Computed values

At the DFT (r2SCAN) level, Pb on the In site in tetragonal In2GaAlTe4 in I-42m (1 in 8) (remark: doubtful: the cell's symmetry or starting geometry may have kept it from a lower structure) shows a mean dopant-site bond length (CN = 10) of 3.574 Å.

According to DFT (r2SCAN), Lu on the Ba site in triclinic BaZnP2O7 in P-1 (1 in 4) has a mean dopant-site bond length (CN = 10) of 2.601 Å and a relative change in mean atomic volume of -3.255 %.